First-principles data

yttrium copper silicide Y3Cu4Si2 in C2/m, (110) slab, 7.6 Å thick film / LDA / work function 4.08 eV
Ca2Pd intermetallic in P-62m, (10-10) slab, 20.5 Å thick film / r2SCAN+SOC / work function 2.68 eV
niobium vanadium carbide Nb2V2C3 in C2/m, (001) slab, 14.9 Å thick film / r2SCAN+SOC / work function 3.77 eV
Cu5Al2 intermetallic in R-3m, (10-11) slab, 11.5 Å thick film / PBEsol (remark: doubtful: a label or description may not fit the structure that was computed) / work function 4.38 eV
tantalum titanium carbide Ta3TiC4, (11-20) slab, ~8 Å thick ({110} of the parent cubic lattice) / EV93 / work function 3.35 eV
HfZr3Sb2P2 in P3m1, (11-20) slab, 5.7 Å thick film / AM05 / work function 3.81 eV
Ag4CuIn intermetallic in Amm2, (010) slab, 7.4 Å thick film / PBEsol / work function 4.21 eV
Hf2VSe3Te3 in Cm, sheet, 2 layers / HSE06+D3(BJ) (remark: doubtful: this k-mesh is coarse for a metal) / work function 5.60 eV